Simulation summary

| crystal | symmetry | case | method | remark | electron effective mass [m_e] |
|---|---|---|---|---|---|
| CBr₃F₃Ge | C2/m | at 2 GPa | rVV10 | - | 1.45 |
| InGaAl8As4P6 | Pm | +1.5% biaxial strain in the (001) plane | WC | doubtful | 0.33 |
| CdZn₄SeTe₄ | Cm | +3.6% shear strain between [0001] and [1-100] | r2SCAN | - | 0.13 |
| Hf₃Pt₂NiSi₃ | Imm2 | - | r2SCAN | - | 0.92 |
| Ga4Se3S | P63mc | -1.2% uniaxial strain along [1-100] | r²SCAN+D3(BJ) | - | 0.42 |
| MgSc₂Se₂Te₂ | C2 | on the lattice of MgAl2Se2Te2 | HSE03 | - | 1.15 |
| KCuBi₂O₂Se₂ | P-4m2 | on the lattice of AgCuBi2O2Se2 | HSE06 | - | 0.24 |
| MgAu₂SiS₄ | I-42m | - | N12 | - | 0.19 |
| WMoO₆ | - | nanosheet | LDA | - | 0.57 |
| C₁₆H₁₀ZnN₄O₂ | P-1 | at 6 GPa | r²SCAN+D3(BJ) | doubtful: the cell isn't fully relaxed | 4.44 |
| BaSiO₃ (barium metasilicate) | R-3m | +1.5% biaxial strain in the (0001) plane | TM | - | 0.40 |
| Hg₂SiTe₄ | I-42m | - | r2SCAN | - | 0.12 |
| COS (carbonyl sulphide) | R3m | +2% biaxial strain in the (10-10) plane, other dimensions held | rVV10 | - | 1.48 |
| PbSb2O6 | P-31m | -1.5% biaxial strain in the (0001) plane | LAK | - | 0.41 |
| NaPbRhH₆ | F-43m | - | PBEsol | - | 0.46 |
| La6MoO12 | R-3 | - | MS1 | doubtful | 5.79 |
| SO2 | Cc | - | r²SCAN+D3(BJ) | - | 2.82 |
| C₁₀H₂Br₂O₂S₂ | C2/c | - | r²SCAN+D3(BJ) | doubtful | 3.77 |
| Ca₃Se₂S | Pm | - | mBJ | - | 1.46 |
| AlZn₂SbO₆ | R3 | - | PBEsol | - | 0.25 |
| BaSrPb₂Te₄ | P2/m | - | r2SCAN | - | 0.23 |
| Sr₂PbO₄ (strontium orthoplumbate) | Cmce | - | PBEsol | - | 0.53 |
| Li2Ti7Nb6O30 | P3 | - | PBEsol | doubtful | 1.98 |
| Al₃N₂As | Cmc2₁ | - | PBEsol | - | 0.33 |
| PbTa2O6 | P-31m | - | HSE06 | - | 0.84 |
| RaAg2SiS4 | I222 | - | r2SCAN | - | 0.28 |
| AlGaS₂Se | Cmc2₁ | +0.8% biaxial strain in the (010) plane | rev-vdW-DF2 | - | 0.41 |
| Rb₂GeBr₂I₂ | I4/mmm | +2% biaxial strain in the (001) plane, other dimensions held | HSE06 | - | 0.24 |
| Ge₃SbO₄F₃ | P1 | on the lattice of Ge3PO4F3 | PBEsol | - | 1.46 |
| Na₂NiO₂ | Immm | -1.5% biaxial strain in the (100) plane | r2SCAN | - | 1.35 |
| Na₃AuS₂ | R32 | - | SG4 | - | 0.55 |
| AgZnNbO₄ | I-4 | +1.5% biaxial strain in the (001) plane, other dimensions held | HSE06 | - | 0.63 |